{"formula": "PbF2", "sg": "R-3m", "case": "selenium incorporated on the fluorine sublattice, -3% (111) epitaxial strain, dopant fraction 1/16", "xc": "DFT-PBEsol", "theoretical widest gap near the Fermi level [eV]": 2.900, "theoretical gap between filled and empty levels [eV]": 0.000, "experimental value": "undoped PbF2 (phase not stated): band gap 5.8 eV (300 K)"}